Calculated properties

Task: estimate the HSE06+BSE result for chalcopyrite BeCN2 (space group I-42d).
Answer: refractive index at 589 nm including excitonic effects 2.170

Task: estimate the G0W0+BSE result for CaSe (space group P63/mmc).
Answer: refractive index at 589 nm including excitonic effects 2.399
When CaSe (B1, Fm-3m) is measured, the refractive index is 2.274 (at 589 nm).

Task: estimate the G0W0+BSE result for okayamalite (Ca2B2SiO7) ([100] axis strained uniaxially by -2%).
Answer: refractive index at 589 nm including excitonic effects 1.760

Q: What does HSE06+BSE give for Mg4SiGeO8 (space group F-43m) (+0.75% isotropic strain within the (001) plane)?
A: The refractive index at 589 nm including excitonic effects is 1.789.

Q: What does G0W0+BSE give for kyanite (Al2SiO5) ([010] axis strained uniaxially by +1.5%)?
A: The refractive index at 589 nm including excitonic effects is 1.695.
Experiment gives unstrained Al2SiO5 (kyanite, P-1) a refractive index of 1.72 (natural mineral).

Q: What does HSE06+BSE give for Y3GaO6 (space group Cmc21) (+1% isotropic strain within the (001) plane)?
A: The refractive index at 589 nm including excitonic effects is 2.049.

Q: What does HSE06+BSE give for Zn2SiO4 phase II (pressure: 5 GPa)?
A: The refractive index at 589 nm including excitonic effects is 1.852.
In experiments on Zn2SiO4 (willemite) at ambient pressure, the refractive index is 1.691 (natural mineral).

Task: estimate the G0W0+BSE result for BaAl2TiO6 (space group R32).
Answer: refractive index at 589 nm including excitonic effects 2.340